Computed values

When Sn₄SSe₂Te in No. 6 is calculated with PET-OMAD-S (machine-learned potential) (remark: doubtful: it includes the strain energy of another functional's geometry), the formation energy is -0.4 eV atom⁻¹.